- ionization equilibrium [VO(O$_2$)$_2$(H$_2$O)]⁻ ⇌ H⁺ + [VO(O$_2$)$_2$(OH)]²⁻ in water, ligand, in any protonation state: peroxide: DLPNO-CCSD(T)/CBS//B3LYP-D4 plus ωB97M-V/SMD solvation with no outer waters and a literature proton hydration energy (remark: the same calculation in ωB97M-V/SMD missed its lab check; the method's mean absolute error on like measurements is 4.4 log units; a large T1 diagnostic) pK_a at 25 °C 11.9
- amorphous SiO$_2$ capped with amorphous Al$_2$O$_3$, Al atom (bonded to 1 H at 1.66 Å and 5 O at 1.84 to 2.23 Å; bonded to the added H; 2.0 Å into the amorphous Al2O3 from the interface) at interstitial H (charge -1; 1.5 Å into the amorphous Al2O3 from the interface) in a stack: HSE06 ΔSCF (remark: atoms' shifts narrowly missed their lab check; one small model of the interface; the frozen core made Al's shifts 12% off in test molecules) Al 2p chemical shift relative to the same atom in the absence of the defect -0.93 eV
- scission of SiF$_2$CH$_3$* into SiFCH$_3$* and F* on the (100) face of the δ phase of Ni$_2$Si terminated by Ni (axes b < a < c): harmonic transition-state theory on optB88-vdW//rev-vdW-DF2 (remark: the same calculation in rev-vdW-DF2 missed its lab check on barriers) log10 of the forward rate constant in s⁻¹ at 200 °C 4.2, log10 of the forward rate constant in s⁻¹ at 300 °C 5.8, log10 of the forward rate constant in s⁻¹ at 400 °C 6.8, log10 of the reverse reaction rate per site in s⁻¹ at unit coverages and 300 °C 11.5
- AlN(10$\bar{1}$0) with 1 ML NH$_2$ atop surface Al and 1 ML H atop surface N (one per site), band of the antisymmetric deformation of CH3 bonded to N (mixed with the antisymmetric deformation of CH3 bonded to C; scissor of CH2 bonded to C and N; 7 modes per cell) at the reacting site after the step N-H* + Hf(NEtMe)4 → N-Hf(NEtMe)3* + HNEtMe, supercell cross-section 0.9 nm²: r2SCAN+rVV10 (remark: noisy force constants; the product may have lower forms) contrib. of named motion to band 57 %
- bare Ru(0001), tricarbonyl(2,3-dimethylbutadiene)ruthenium adsorbed on a full inhibitor layer of butanal (bound by butanal → C4H7O* + ½ H2; 3.8 per nm²), 1.57 nm² cell: transition-state theory on optB88-vdW//r2SCAN+rVV10 (remark: not checked against measurements; with estimated vibrations) 150 °C rate constant for desorption as the intact molecule, as log10(k/s⁻¹) 10.8, 250 °C rate constant for desorption as the intact molecule, as log10(k/s⁻¹) 12.3
- pristine NiAl (110) facet, C atom (bonded to H, 2 C and Mg; one of 5 alike) of intact adsorbed MgCp2, surface coverage 1.08 nm⁻²: RPBE ΔSCF on r2SCAN+rVV10 geometries (remark: its lab check passed, but had no case like this; partly dissociated, with a bond stretched by over 18%) E$_B$(C 1s) (E$_F$ = 0, calibrated to one experimental line) 284.20 eV
- bare Mo(110) slab, surface Mo atom (bonded to 10 Mo, and to O of the adsorbate; 0.1 Å above the adsorbate-free surface's top heavy atom; one of 2 alike) beside the adsorbed product of the step OMe* → H2C=O* + H* (earlier: OMe is adsorbed alone), surface coverage 0.89 nm⁻²: r2SCAN on r2SCAN+rVV10 geometries (remark: the product may have lower forms) ground-state partial charge on Mo from Bader analysis 0.23 e, net Bader charge of the core-ionized molybdenum atom, core-hole charge included -0.20 e, peak-to-peak variation of the initial-state molybdenum 3d5/2 shift among like atoms 0.15 eV
- amorphous InGaZnO4, Zn atom (bonded to 5 O; 3.13 Å from the defect) at an O vacancy holding one H (charge -1; as H on metal; the missing O was bonded to 1 In and 2 Zn; nearest metals Zn at 1.9 Å, In at 2.2 Å, Zn at 2.4 Å, Ga at 3.0 Å and Zn at 3.5 Å): r2SCAN (remark: such values missed their lab check; a learned potential made the glass; metals trap two of the electrons, and in HSE06 such forms are almost never as stable as charge +1) zinc-67 quadrupolar coupling C_Q -27.4 MHz, asymmetry parameter of the nuclear quadrupole interaction 0.82
- free-standing Hf$_{0.5}$Zr$_{0.5}$O$_2$ slab (parent phase: polar orthorhombic Pca21, orientation: (110), cation layers: 8), P ∥ c, alternating Hf/Zr planes, 2×1 cell, clean: one-shot HSE06 on r2SCAN+rVV10 orbitals and geometries (remark: not checked against measurements; the k-mesh can miss a band edge) ionisation energy (mean of both faces) 6.59 eV, electron affinity χ (two-surface average) 1.37 eV, theoretical electronic band gap (counting any surface states) 5.22 eV
- scission of surface-bound Al(C$_2$H$_5$)$_3$ into surface-bound Al(C$_2$H$_5$)$_2$ and C$_2$H$_5$ on the Al/Ir termination of IrAl(110): harmonic transition-state theory on rev-vdW-DF2 (remark: this method missed its lab check on barriers; it probably has a faster way to split; no saddle, as the path falls straight to the products) log10 of the reverse reaction rate per site in s⁻¹ at unit coverages and 300 °C 8.6, log₁₀ of the surface reaction probability per collision from the gas phase at 300 °C 0.0
- bare W(110) vs. a-HfO$_2$ (6.7 OH/nm²), initial uptake of tetrakis(dimethylamido)hafnium after the inhibitor bis(dimethylamino)dimethylsilane (100 Pa; a layer with a one-molecule gap in each cell wherever it stays), precursor supplied at 10 Pa: transition-state theory on rev-vdW-DF2//r2SCAN+rVV10 (no better than guessing on published processes) (remark: this method missed its lab check on sticking probabilities; first steps on ideal surfaces, not a film's selectivity; one patch of a glass that a learned potential made; this approach missed its lab check on selectivity; uptake on HfO2 may be too high; uptake on W(110) may be too high) log10 of the W(110)/HfO$_2$ uptake rate ratio at 150 °C 0.0, log10 of the W(110)/HfO$_2$ uptake rate ratio at 250 °C 0.0, log10 of the W(110)/HfO$_2$ uptake rate ratio at 350 °C 0.3
- the gas-phase ion-pair formation e⁻ + HCN → CN⁻ + H⁺ + e⁻, parent molecule: hydrogen cyanide: r2SCAN-D4//ωB97X-D3(BJ) (remark: not checked against measurements) thermodynamic threshold (T = 0 K) 15.13 eV